Simulation summary

We ran SevenNet-l3i5 (machine-learned potential) on Mg2Sc2Zr in I4/mmm (remark: doubtful: it relaxed to a cell whose proportions differ from the given one's by over 8%) and found that its elastic constant C44 is 25.99 GPa, its Poisson's ratio (Hill average) is 0.323, its longitudinal speed of sound in a polycrystal is 4.738 km/s, its transverse speed of sound in a polycrystal is 2.422 km/s and its elastic Debye temperature is 278.7 K. When ordered InP0.25As0.25Sb0.5 in P3m1 is calculated with PET-OMat-S (machine-learned potential), the elastic constant C44 is 17.15 GPa, the Poisson's ratio (Hill average) is 0.293, the Vickers hardness (empirical estimate) is 3.027 GPa, the longitudinal speed of sound in a polycrystal is 3.625 km/s, the transverse speed of sound in a polycrystal is 1.963 km/s and the elastic Debye temperature is 204.8 K.